| Compound | Space group | System | experimental value | Functional | Result |
|---|---|---|---|---|---|
| BiCe2N2 | I4/mmm | - | - | r²SCAN | crystal density 7.93 g/cm^3; energy relative to competing phases -121 meV atom⁻¹; cohesion energy 5.44 eV per atom; electronic DOS g(EF) 0.23 per eV per atom |
| CrIr2Zn | P63/mmc | no spin | - | r²SCAN | crystal density 15.55 g/cm^3; cohesion energy 4.95 eV per atom; electronic DOS g(EF) 0.57 per eV per atom |
| MoWC | Pna21 | - | - | r²SCAN | crystal density 13.00 g/cm^3; energy relative to competing phases 47 meV atom⁻¹; cohesion energy 7.15 eV per atom; electronic DOS g(EF) 0.48 per eV per atom |
| Pt2NiFe | P4/mmm | - | density = 15.39 g/cm³ (ferronickelplatinum) | r²SCAN | crystal density 15.49 g/cm^3; energy relative to competing phases -25 meV atom⁻¹; cohesion energy 5.47 eV per atom; electronic DOS g(EF) 0.54 per eV per atom |
| Be5Co4V | P4/mmm | - | - | r²SCAN | crystal density 6.15 g/cm^3; cohesion energy 4.42 eV per atom; electronic DOS g(EF) 0.68 per eV per atom |
| HgSrO2 | P2/c | - | - | r²SCAN | crystal density 7.09 g/cm^3; energy relative to competing phases 24 meV atom⁻¹; cohesion energy 3.81 eV per atom |
| ordered KI0.5Br0.5 | R-3m | - | - | GGA-PBE | crystal density 2.83 g/cm^3; energy relative to competing phases 6 meV atom⁻¹; cohesion energy 2.74 eV per atom |
| Pt3B2 | Pbcn | - | - | r²SCAN | crystal density 16.33 g/cm^3; cohesion energy 6.05 eV per atom; electronic DOS g(EF) 0.25 per eV per atom |
| MoCsTeO6 | Imma | - | - | GGA-PBE | crystal density 5.16 g/cm^3; energy relative to competing phases 81 meV atom⁻¹; cohesion energy 4.71 eV per atom; electronic DOS g(EF) 0.12 per eV per atom |
| TlBr2 | I41/a | - | - | GGA-PBE | crystal density 5.11 g/cm^3; energy relative to competing phases 9 meV atom⁻¹; cohesion energy 2.23 eV per atom |
| Mo2WSe6 | Cm | - | - | r2SCAN+D4 | crystal density 7.49 g/cm^3; energy relative to competing phases -2 meV atom⁻¹ |
| Mn2As | P4/nmm | - | - | r²SCAN | crystal density 6.52 g/cm^3; cohesion energy 3.47 eV per atom; electronic DOS g(EF) 0.42 per eV per atom |
| chalcopyrite zinc germanium arsenide | - | - | density = 5.32 g/cm³ (chalcopyrite) | r2SCAN+rVV10 | crystal density 5.37 g/cm^3; energy relative to competing phases -65 meV atom⁻¹; cohesion energy 3.18 eV per atom |
| HfLa2O5 | Cmcm | - | - | GGA-PBE | crystal density 7.46 g/cm^3; cohesion energy 7.06 eV per atom |
| Ni3Ga | Pm-3m | - | - | DFT-LDA | crystal density 9.61 g/cm^3; electronic DOS g(EF) 1.09 per eV per atom |
| Cs4Pb4Sn5 | I4 | no spin | - | GGA-PBE | crystal density 5.03 g/cm^3; cohesion energy 2.58 eV per atom |
| In2Zn2YbCa | P-3m1 | - | - | r²SCAN | crystal density 6.79 g/cm^3; energy relative to competing phases 15 meV atom⁻¹; cohesion energy 2.45 eV per atom; electronic DOS g(EF) 0.48 per eV per atom |
| CaLi2H4 | Cmcm | - | - | r²SCAN | crystal density 1.34 g/cm^3; energy relative to competing phases 63 meV atom⁻¹; cohesion energy 2.58 eV per atom |
| SrLi2GeSe4 | I-42m | - | - | r²SCAN | crystal density 4.19 g/cm^3; energy relative to competing phases -34 meV atom⁻¹; cohesion energy 3.67 eV per atom |
| TaZr2C3 | C2/m | - | - | GGA-PBE | crystal density 8.95 g/cm^3; energy relative to competing phases -8 meV atom⁻¹; cohesion energy 8.16 eV per atom; electronic DOS g(EF) 0.25 per eV per atom |
| KOs2O6 | Fd-3m | - | - | GGA-PBE | crystal density 6.48 g/cm^3; energy relative to competing phases 12 meV atom⁻¹; cohesion energy 5.26 eV per atom; electronic DOS g(EF) 0.30 per eV per atom |
| AgICl4 | C2/c | - | - | GGA-PBE | crystal density 3.03 g/cm^3; energy relative to competing phases -13 meV atom⁻¹; cohesion energy 1.93 eV per atom |
| RuTeSe | Pmn21 | - | - | r2SCAN+rVV10 | crystal density 8.28 g/cm^3; energy relative to competing phases 27 meV atom⁻¹ |
| Sc2CsF7 | I4/mcm | - | - | r²SCAN | crystal density 3.44 g/cm^3; energy relative to competing phases 10 meV atom⁻¹; cohesion energy 5.53 eV per atom |
| NiTi3Si3 | C2/m | - | - | r²SCAN | crystal density 4.81 g/cm^3; energy relative to competing phases 28 meV atom⁻¹; cohesion energy 5.47 eV per atom; electronic DOS g(EF) 0.58 per eV per atom |
| Y2AlGe2 | P4/mbm | - | - | GGA-PBE | crystal density 5.44 g/cm^3; energy relative to competing phases 21 meV atom⁻¹; cohesion energy 4.60 eV per atom; electronic DOS g(EF) 0.48 per eV per atom |
| Mn2NiLiF7 | P-1 | - | - | r2SCAN+U | crystal density 3.92 g/cm^3; energy relative to competing phases 25 meV atom⁻¹ |
| V7Li2O9 | P-1 | - | - | r²SCAN | crystal density 5.11 g/cm^3; cohesion energy 5.80 eV per atom; electronic DOS g(EF) 0.331 per eV per atom |
| InSCl | P21/m | - | - | r²SCAN | crystal density 3.86 g/cm^3; energy relative to competing phases 33 meV atom⁻¹; cohesion energy 3.24 eV per atom |
| delafossite ScAgO2 | R-3m | - | - | GGA-PBE | crystal density 5.44 g/cm^3; energy relative to competing phases -25 meV atom⁻¹; cohesion energy 5.50 eV per atom |
| LiCrC2N4 | C2/c | - | - | r2SCAN+rVV10 | crystal density 2.88 g/cm^3; energy relative to competing phases -3 meV atom⁻¹; cohesion energy 5.49 eV per atom |
| HgNa2GeSe4 | I-4 | - | - | r2SCAN+rVV10 | crystal density 4.71 g/cm^3; energy relative to competing phases 36 meV atom⁻¹; cohesion energy 2.93 eV per atom |